- RuAs2(010)/AgInS2(103) interface: r2SCAN+rVV10 with HSE06 band edges E_v(RuAs2) - E_v(AgInS2) -0.296 eV, E_c(RuAs2) - E_c(AgInS2) -0.751 eV
- Ca3WO6(10-1) covered by BaSnO3(110): r2SCAN+rVV10 interfacial work of separation 2.70 J/m², shortest interatomic distance across the interface 2.00 Å, interfacial dipole 0.409 eV
- Ti2Ta5V2Ge3C6 (P-6m2, No. 187): r2SCAN meta-GGA (remark: the magnetic order is undecided) magnetic moment 0.05 μB per atom
- MgF2(100)/MgTe2O5(010) interface, coincidence cell 2: r2SCAN+rVV10 with HSE06 band edges E_v(MgF2) - E_v(MgTe2O5) -4.34 eV, E_c(MgF2) - E_c(MgTe2O5) 2.02 eV